First-principles data

1. La2Pd6In in #164: SG4 (remark: doubtful) DOS near EF (about ±0.2 eV) 0.322 states/eV per atom
2. Co5GeSi4 in #83: DFT-PBEsol DOS near EF (about ±0.2 eV) 0.693 states/eV per atom
3. MgScRhPd in F-43m, (110) surface, 4.5 Å film: optB86b-vdW DOS near EF (about ±0.2 eV) 0.390 states/eV per atom
4. Ni6AuZn5 (001) surface in #10, d_slab = 12.5 Å: r²SCAN+rVV10 (remark: doubtful: the cells may differ in a second way, such as a distortion that only some of them made, so their differences needn't come from the stated change) DOS near EF (about ±0.2 eV) 0.437 states/eV per atom
5. Ca3ZrPd4 (110) surface in #123, d_slab = 4.8 Å: DFT-r2SCAN DOS near EF (about ±0.2 eV) 0.510 states/eV per atom
6. Co3PtPd (11-20) surface in #160, d_slab = 9.2 Å: optPBE-vdW DOS near EF (about ±0.2 eV) 1.113 states/eV per atom, degree of spin polarisation around EF -67.97 %, highest spin magnetic moment among all atomic sites 1.990 μB
7. ScHfTe4 in #10, nanosheet, layer count 3: vdW-DF-cx DOS near EF (about ±0.2 eV) 0.367 states/eV per atom
8. Y5Au4Al in P4/mmm: r²SCAN+SOC DOS near EF (about ±0.2 eV) 0.495 states/eV per atom
9. CoPt in #164: DFT-PBEsol DOS near EF (about ±0.2 eV) 0.711 states/eV per atom, average vF 4.881 10⁵ m/s, degree of spin polarisation around EF -44.43 %, arithmetic mean of the Voigt and Reuss shear moduli 92.71 GPa, E_VRH 248.3 GPa, C11 466.0 GPa [experiment: CoPt (phase not stated): Young's modulus = 196.13 GPa (tempered after quenching, partly ordered)]
10. Hf2TaSe6 in #148, nanosheet, layer count 3: r²SCAN+rVV10 DOS near EF (about ±0.2 eV) 0.406 states/eV per atom
11. Y2IrSi2 in #127: r²SCAN+SOC DOS near EF (about ±0.2 eV) 0.477 states/eV per atom
12. Ti4CO5 in #12: OFR2 DOS near EF (about ±0.2 eV) 0.398 states/eV per atom
13. CrNi4 (110) surface in #87, d_slab = 11.7 Å: mBEEF DOS near EF (about ±0.2 eV) 1.317 states/eV per atom
14. Ti2NbCo3 (001) surface in #74, d_slab = 5.9 Å: DFT-PBEsol DOS near EF (about ±0.2 eV) 1.096 states/eV per atom
15. VIrGa, thin film exposing the (10-10) face, ~12 Å thick, indexed on the ordered crystal's axes, outermost Ga replaced by Si: DFT-HSE06 DOS near EF (about ±0.2 eV) 0.269 states/eV per atom, degree of spin polarisation around EF -1.58 %, highest spin magnetic moment among all atomic sites 2.219 μB
16. HfZrAg2 (110) surface in #99, d_slab = 9.7 Å: WC DOS near EF (about ±0.2 eV) 0.740 states/eV per atom
17. SrTl, thin film exposing the (110) face, ≈8 Å thick, Sr → Li substitution at the outermost Sr sites: DFT-HSE06 DOS near EF (about ±0.2 eV) 0.581 states/eV per atom
18. CoNi2Al4 (0001) surface in #166, d_slab = 6.5 Å: rev-vdW-DF2 DOS near EF (about ±0.2 eV) 0.276 states/eV per atom
19. Y3Ni2Zn (101) surface in #123, d_slab = 6.5 Å: DFT-PBEsol DOS near EF (about ±0.2 eV) 0.914 states/eV per atom
20. AuCu3-type UAl3 (111) surface, d_slab = 4.9 Å: DFT-PBEsol (remark: not the ground state) DOS near EF (about ±0.2 eV) 1.768 states/eV per atom, degree of spin polarisation around EF 48.06 %
21. Zr3Co2Cu in P4/mmm: optPBE-vdW DOS near EF (about ±0.2 eV) 1.036 states/eV per atom
22. Sc2RuSn (110) surface in #123, d_slab = 9.1 Å: DFT-HSE06 (remark: doubtful) DOS near EF (about ±0.2 eV) 0.558 states/eV per atom
23. Co2NiTe6 in #162, nanosheet, 1L: r²SCAN+rVV10 (remark: doubtful: the k-mesh, or the interpolation on it, may be too coarse) DOS near EF (about ±0.2 eV) 0.369 states/eV per atom
24. Zr6CuAs2, thin film exposing the (10-10) face, thickness: approx. 13 Å, indexing: ordered cell: DFT-PBEsol DOS near EF (about ±0.2 eV) 1.037 states/eV per atom
25. Sr2MgAu in #123: DFT (LDA) DOS near EF (about ±0.2 eV) 0.781 states/eV per atom
26. MgFe4Rh5 (110) surface in #123, d_slab = 6.3 Å: HSE03 DOS near EF (about ±0.2 eV) 0.405 states/eV per atom, degree of spin polarisation around EF -49.67 %, highest spin magnetic moment among all atomic sites 3.667 μB
27. Hf6Fe5Co (001) surface in #71, d_slab = 6.6 Å: DFT-r2SCAN DOS near EF (about ±0.2 eV) 0.847 states/eV per atom, degree of spin polarisation around EF -42.01 %, highest spin magnetic moment among all atomic sites 2.304 μB
28. Y2Ge3 (001) surface in #71, d_slab = 4.2 Å: r²SCAN+SOC DOS near EF (about ±0.2 eV) 1.027 states/eV per atom
29. FePd6Zn5 in C2/m, (100) surface, 6.5 Å film: HISS DOS near EF (about ±0.2 eV) 0.261 states/eV per atom, degree of spin polarisation around EF -1.98 %, highest spin magnetic moment among all atomic sites 3.624 μB
30. Ta2WMo (110) surface in #99, d_slab = 4.5 Å: v2-sregTM DOS near EF (about ±0.2 eV) 1.302 states/eV per atom
31. IrPdSi2 (010) surface in #11, d_slab = 7.0 Å: mBEEF DOS near EF (about ±0.2 eV) 0.413 states/eV per atom
32. MgAg2Cu (100) surface in #119, d_slab = 3.9 Å: DFT-r2SCAN DOS near EF (about ±0.2 eV) 0.373 states/eV per atom